Simulation summary

According to r2SCAN+rVV10, GaPBr (space group P-3m1, #164) has a volume of 24.8 Å³/atom. According to HSE06 hybrid DFT, In₅Cr₃O₁₂ (space group I2₁3, #199) has a formation energy of -1.84 eV/atom. At the r2SCAN+rVV10, for the best-conducting or the mean polarisation level, GeNb3S6 (space group P63/mcm) shows an energy of the lowest plasmon for the best-conducting or the mean polarisation of 0.85 eV. At the r2SCAN+rVV10 level, CuScTe₂ (space group P3m1, #156) shows an electron effective mass of 0.66 m_e. At the r2SCAN meta-GGA level, LiSi₈ (space group P-6m2, #187) shows a volume of 18.5 Å³/atom. At the r2SCAN+rVV10 level, NaBaCuO₃ (space group P2/m, #10) shows a magnetic moment of 0.00 μB/atom. According to DFT (PBEsol), RaBaCu₄As₄ (space group Cmmm, #65) has a formation energy of -0.50 eV/atom. At the r2SCAN+rVV10 level, Tl2PtTiSe4 (space group I4/mcm) shows a magnetic moment of 0.00 μB/atom. According to r2SCAN+rVV10, CaEuSnCl₆ (space group P3m1, #156) has a density of 3.67 g/cm³ and a cohesive energy of 4.02 eV/atom. At the r2SCAN meta-GGA level, Ta₂WH₃ (space group Cccm, #66) shows a volume of 9.9 Å³/atom. At the r2SCAN+rVV10 level, Ba4H4ICl3 (space group P4mm) (remark: without LO-TO splitting) shows a highest zone-center phonon of 992 cm-1. At the r2SCAN meta-GGA level, Ba₂(O₂)F₂ (space group C2/m, #12) shows a volume of 18.0 Å³/atom.